Calculated properties

AlFeMnMoV (space group R3m), Ga_Al, 1-in-7 replacement by HSE06 => density of states within about 0.4 eV of the Fermi energy 0.364 states/eV per atom
Pt3RuZr2Si4 (space group P-4m2), Ru_Pt⁰ (4-fold site), 30-atom supercell by r2SCAN+D3(BJ)-ATM => density of states within about 0.4 eV of the Fermi energy 0.460 states/eV per atom
ScB4 (space group P4/mbm) by PBEsol => density of states within about 0.4 eV of the Fermi energy 0.129 states/eV per atom
scandium monoselenide (space group P63/mmc) by HISS => density of states within about 0.4 eV of the Fermi energy 0.365 states/eV per atom
AlY3O (space group Pm-3m), Ta_Y, 1-in-24 replacement by r²SCAN => density of states within about 0.4 eV of the Fermi energy 0.553 states/eV per atom
Ta2Nb3VN6 (space group P-6m2) by r²SCAN => density of states within about 0.4 eV of the Fermi energy 0.247 states/eV per atom
InRh2Mn (space group Fm-3m), Zn_In, 1-in-8 replacement by r2SCAN+rVV10 (remark: not the ground state) => density of states within about 0.4 eV of the Fermi energy 0.653 states/eV per atom, DOS spin polarization near E_F 42.69 %, total magnetic moment per cell 36.49 Bohr magnetons, largest on-site spin moment 4.059 Bohr magnetons
Sn8PdAgNi4 (space group C2/m) by HISS => density of states within about 0.4 eV of the Fermi energy 0.252 states/eV per atom, E_mix (ref. Ni2AgSn4 and Ni2PdSn4, both R-3m) -0.097 meV atom⁻¹